Simulation summary

Compound  System  Method  Remark  Result
the reaction O3* → O2* + O* on Ir(111) precovered with 1.9 hfac per nm²  1.61 nm² cell, hfac: hexafluoroacetylacetonate  RPBE//rev-vdW-DF2  the layer rearranges into a higher form than its reference, and a lower one may exist; an adsorbed state may be short-lived; it may split as it lands; no saddle, as the path falls straight to the products; the top lies below the separated reactants or products  ΔE_max of the proposed path vs. adsorbed reactant -0.25 eV
reaction H2* → 2 H* on Ru(10-15) precovered with 3.0 tmm per nm²  1.35 nm² cell, tmm: trimethylenemethane  RPBE//rev-vdW-DF2  the search may have missed a lower arrangement of the layer; no saddle was found on the path  ΔE_max of the proposed path vs. adsorbed reactant 0.04 eV; maximum energy along the proposed path relative to the separately adsorbed products 0.63 eV; highest energy on the proposed pathway, relative to the vapor-phase reactant 0.04 eV; gas-referenced peak energy of the proposed pathway relative to that on the bare surface 0.32 eV